Calculated properties

| Compound | Symmetry | System | Theory | Result |
|---|---|---|---|---|
| tetragonal CaZn2Si2 | I4/mmm | - | DFT (PBE) | magnetization M 0.00 Bohr magnetons per atom |
| orthorhombic Y3Pd2Si3 | Cmcm | - | r2SCAN meta-GGA | signed spin polarisation of the current (majority +, minority −) 0.0 %; minimum plasma energy ħω_p over all directions 1.57 eV; ωp (maximum over directions) 3.04 eV; resistivity scaling figure of merit ρ0 × λ 32.6 10⁻¹⁶ Ω m²; ρλ figure of merit along the optimum axis 25.1 10⁻¹⁶ Ω m²; highest ρλ among the transport axes 77.2 10⁻¹⁶ Ω m² |
| Hf3Rh4 | R-3 | - | r2SCAN meta-GGA | mean interband contribution to Im ε between 800 and 2500 nm 39.7; mean absorption cross section per unit volume of a small sphere in water at wavelengths from 700 to 1350 nm 5.0 μm² per μm³; mean absorption cross section per unit volume of a small sphere in water at wavelengths from 400 to 700 nm 12.6 μm² per μm³ |
| tetragonal PtHfO4 | I4_1md | temperature: 300, grain: 20 | Boltzmann equation in PET-MAD, on a structure that the potential relaxed and DFT didn't | average phonon thermal conductivity at 300 K from Boltzmann transport with an ML potential 16.28 W/m-K; κph at 300 K along the most thermally conductive direction, from the BTE using a machine learning potential (MLP) 19.39 W/m-K; lattice thermal conductivity along the least conductive direction at 300 K (BTE, machine-learned potential) 14.72 W/m-K; max-to-min anisotropy ratio of the phonon thermal conductivity at 300 K from BTE calculations with a machine-learned force field 1.32; direction-averaged LTC in the isotopically pure limit at 300 K (MLP-based phonon BTE) 16.37 W/m-K; average fractional linewidth Γ/ω at T = 300 K from the phonon BTE with an ML potential 1.0 % |
| K2LaF5 | P4/mmm | - | r2SCAN+rVV10 | magnetization M 0.00 Bohr magnetons per atom |
| GaGeSe | R-3m | - | r2SCAN+rVV10 | heat of formation -0.44 eV atom⁻¹ |
| orthorhombic Cs2ZrO3 | Cmcm | - | G0W0 with spin-orbit coupling | computed Eg 6.09 eV |
| trigonal Na6Ba2CdO6 | P-31m | - | r2SCAN+rVV10 | density 4.45 g cm⁻³; energy above the convex hull of competing phases 68 meV per atom; cohesive energy (E_coh) 3.69 eV atom⁻¹ |